DFT results

| Crystal | Case | Functional | Remark | Energy relative to the wurtzite phase [meV per formula unit] |
|---|---|---|---|---|
| magnesium and silicon co-doped AlN, hexagonal BN-like polymorph with planarity enforced, 4.17% and 4.17% of cation sites respectively | zero stress, one Al44Mg2Si2N48 special quasirandom structure (SQS) | DFT (PBEsol) | not checked against measurements | 190.1 |
| layered hexagonal Ga0.75Sc0.25N doped with 16.7 cat% B, held flat | zero stress, one Ga28Sc12B8N48 special quasirandom structure (SQS) | DFT (PBEsol) | not checked against measurements | 226.2 |
| layered hexagonal GaN doped with 25 cat% La, held flat | zero stress, one Ga36La12N48 special quasirandom structure (SQS) | r2SCAN meta-GGA | not checked against measurements | 369.0 |
| zinc and titanium co-doped zinc blende GaN, 12.5 at.% Zn and 12.5 at.% Ti on the cation sublattice | zero stress, one Ga36Zn6Ti6N48 special quasirandom structure (SQS) | HSE06 on r²SCAN+rVV10 geometries | not checked against measurements | -4.4 |
| layered hexagonal polymorph of Al0.75Sc0.25N (kept unbuckled) containing 4.17% magnesium in its cation sublattice and 4.17% oxygen in its anion sublattice | zero stress, one Al34Sc12Mg2N46O2 special quasirandom structure (SQS) | r2SCAN meta-GGA | not checked against measurements | 119.1 |
| layered hexagonal (held flat) Al0.67Sc0.33N with B on 2.08% of the cation sites | stress-free, one quasi-random Al31Sc16BN48 cell | r²SCAN+rVV10 | not checked against measurements | 90.2 |
| Sc-substituted GaN in the rocksalt structure (Sc cation-site fraction 41.7%) | zero stress, one Ga28Sc20N48 special quasirandom structure (SQS) | DFT (PBEsol) | the same calculation in r2SCAN+rVV10 missed its lab check | 179.4 |
| Y-substituted Ga0.75Sc0.25N in the rocksalt structure (Y cation-site fraction 8.33%) | zero stress, one Ga32Sc12Y4N48 special quasirandom structure (SQS) | r2SCAN meta-GGA | the same calculation in r2SCAN+rVV10 missed its lab check | 444.6 |
| Er-substituted GaN in the rocksalt structure (Er cation-site fraction 33.3%) | zero stress, one Ga32Er16N48 special quasirandom structure (SQS) | r²SCAN+rVV10 | this method missed its lab check | 415.5 |
| calcium and titanium co-doped GaN, hexagonal BN-like polymorph with planarity enforced, 12.5% and 12.5% of cation sites respectively | zero stress, one Ga36Ca6Ti6N48 special quasirandom structure (SQS) | DFT (PBEsol) | not checked against measurements | 277.4 |
| layered hexagonal (held flat) GaN with Zn on 25% of the cation sites and Hf on 25% of the cation sites | stress-free, one quasi-random Ga24Zn12Hf12N48 cell | r²SCAN+rVV10 | not checked against measurements | 191.7 |
| zinc blende AlN doped with Hf on 6.25% of cation sites, charge-compensated by cation vacancies on 2.08% of cation sites | zero stress, one Al44Hf3N48 special quasirandom structure (SQS) | DFT-LDA | not checked against measurements | 59.4 |
| magnesium and titanium co-doped GaN, hexagonal BN-like polymorph with planarity enforced, 16.7% and 16.7% of cation sites respectively | zero stress, one Ga32Mg8Ti8N48 special quasirandom structure (SQS) | HSE06 on r²SCAN+rVV10 geometries | not checked against measurements | 259.4 |
| layered hexagonal (held flat) ZnO with Sc on 4.17% of the cation sites and compensating vacancies on 2.08% of the cation sites | stress-free, one quasi-random Zn45Sc2O48 cell | DFT-LDA | not checked against measurements | 91.7 |
| zinc and molybdenum co-doped zinc blende GaN, 6.25 at.% Zn and 2.08 at.% Mo on the cation sublattice | zero stress, one Ga44Zn3MoN48 special quasirandom structure (SQS) | DFT-LDA | not checked against measurements | -0.3 |
| layered hexagonal (held flat) Al0.83Sc0.17N with Gd on 4.17% of the cation sites | stress-free, one quasi-random Al38Sc8Gd2N48 cell | DFT (PBEsol) | not checked against measurements | 130.6 |